Q: What does PBE+D3(BJ) give for ZrSn3Se2S6 in C2/m?
A: The CBM effective mass is 0.53 m₀.

Q: What does DFT-LDA give for CdScMgSr in P4mm?
A: The formation energy is -0.16 eV/atom.

Task: estimate the r2SCAN meta-GGA result for ε-FeSi-type nickel monosilicide.
Answer: formation energy -0.37 eV/atom
In the lab, NiSi (Pnma) shows a formation enthalpy of -85.9 kJ/mol, or -0.445 eV/atom.

Q: What does DFT-LDA give for a neutral Sb-on-In antisite (site 1 of 2) in In2GaSb3 in P3m1 (under +2% of biaxial strain in the (0001) plane ({111} on the underlying cubic axes), 24-atom cell)?
A: The density of states N(E) averaged over approximately E_F ± 0.4 eV is 0.182 states/eV per atom.

Task: estimate the SevenNet-0 (machine-learned potential) result for YLa in P3m1.
Answer: bulk modulus K 30 GPa

Q: What does r2SCAN meta-GGA give for the (010) surface of TiSc2SiO7 in Cm (film thickness 4.3 Å)?
A: The calculated direct gap E_g,dir is 3.756 eV.

Q: What does vdW-DF-cx give for NbTi2N3 in I4/mmm?
A: The density of states N(E) averaged over approximately E_F ± 0.4 eV is 0.436 states/eV per atom.

Task: estimate the RPBE result for the (110) surface of ordered Mg0.75Zn0.25S in P4/mmm (film thickness 5.1 Å).
Answer: calculated E_g 2.44 eV